At the r²SCAN+rVV10 level, a rearranged F-bearing amorphous SiO₂ surface at an adsorbed HF coverage of 0.7 nm⁻² (periodic surface cell, 1.45 nm² in area) (remark: a rebuilt layer, which a real surface needn't reach; one patch of a glass that a learned potential made) shows a mean Bader charge before the modification (surface Si bonded to 1 F of the added atoms) of 3.37 e, a mean Bader charge after the modification (surface Si bonded to 1 F of the added atoms) of 3.38 e, a mean length of the intact back bonds to O before the modification (surface Si bonded to 1 F of the added atoms) of 1.622 Å and a mean length of the intact back bonds to O after the modification (surface Si bonded to 1 F of the added atoms) of 1.601 Å.

According to r²SCAN+rVV10, a rearranged form of fluorinated monoclinic HfO2(-111), with F, after replacing 4.6 O per nm² by 2 F each (1.31 nm² cell) (remark: a rebuilt layer, which a real surface needn't reach) has a mean Bader charge before the modification (surface Hf bonded to 1 F of the added atoms) of 2.76 e, a mean Bader charge after the modification (surface Hf bonded to 1 F of the added atoms) of 2.79 e, a mean length of the intact back bonds to F, O before the modification (surface Hf bonded to 1 F of the added atoms) of 2.139 Å and a mean length of the intact back bonds to F, O after the modification (surface Hf bonded to 1 F of the added atoms) of 2.130 Å.